## Si0.5Ge0.5(100) with every Si–Ge dimer saturated by OH (on Si) and H (on Ge), adjacent dimers in a row oppositely oriented, F atom (in F4S, which has no bond to the surface; bonded to S; one of 2 alike) of reacted SF6 (split into F4S (with no bond to the surface) and 2 × F (on Si)), adsorbed at an areal density of 0.82/nm²
PBEsol ΔSCF on r2SCAN+rVV10 geometries results
remark: its lab check passed, but had no case like this; one random arrangement of the alloy; other products may be lower; less sure, as electrons probably drifted into a level that the hole pulls down
BE(F 1s) relative to E_vac of the surface prior to adsorption (single-line experimental calibration): 692.64 eV